Simulation summary

compound; symmetry; case; theory; result
Ru; P6_3/mmc; atomic Si adsorbate on the (0001)-oriented surface, unreconstructed, with the A step (close-packed, with a square microfacet), on the vicinal (01-19) surface with terraces 10.5 Å wide on average, between A and B steps in turn, one Si per 8.1 Å of step, with Si in the terrace's middle, in an hcp hollow, bonded to 3 Ru of the terrace; DFT (PBEsol); "height h above the ideal (unrelaxed) terrace 1.65 Å; nearest Si–Ru separation 2.35 Å"
Mo; Im-3m; solute Pd on the (110) surface, unreconstructed, with the step along [1-11], on the vicinal (5 4 -1) surface with terraces 11.5 Å wide, one Pd per 8.1 Å of step, with Pd in place of a top-layer Mo atom in the terrace's middle; DFT (PBEsol); "height h above the ideal (unrelaxed) terrace -0.06 Å; nearest Pd–Mo separation 2.70 Å"
Cu; Fm-3m; Ga impurity on the (100) surface, unreconstructed, with the step along [011], on the vicinal (9 -1 1) surface with terraces 11.4 Å wide, one Ga per 7.6 Å of step, with Ga in place of a top-layer Cu atom in the terrace's middle; DFT (PBEsol); "height h above the ideal (unrelaxed) terrace 0.10 Å; nearest Ga–Cu separation 2.50 Å"